DFT results

## Nb$_4$Al$_2$CN (P$\bar{3}$m1), Ta$_{Nb}$ defect (next to 3 C), 1 in 16
GGA-PBEsol results
DOS within ~0.4 eV of E$_F$: 0.397 states/eV per atom

## HfZrTa$_2$Si$_2$ (I4mm), (100) slab, 7.6 Å film
BEEF-vdW results
work function φ: 4.33 eV